Calculated properties

- HCOO/Ir(211) with 1.6 EtCp nm⁻² preadsorbed, 1.82 nm² cell: rev-vdW-DF2 shortest bond from adsorbate O to surface Ir 2.09 Å, O-C bond length within the adsorbate 1.27 Å, C-H bond length within the adsorbate 1.10 Å
- MeOH adsorbate on a clean IrO2(110) surface, coverage 0.83 per nm², intact: rev-vdW-DF2 (remark: the thin slab distorts) shortest bond from adsorbate O to surface Ir 2.09 Å